Q: What does r2SCAN give for Pt3Pu2RuSi4 (space group P-4m2)?
A: The magnetic moment is 0.00 μB/atom.

Task: estimate the r2SCAN result for CrFeRh (space group I4mm).
Answer: magnetic moment 0.00 μB/atom

Q: What does r2SCAN+U give for I8Na2PbPu (space group P2/m)?
A: The magnetic moment is 0.00 μB/atom.

Q: What does r2SCAN give for VMo2Pd8 (space group C2/m)?
A: The magnetic moment is 0.00 μB/atom.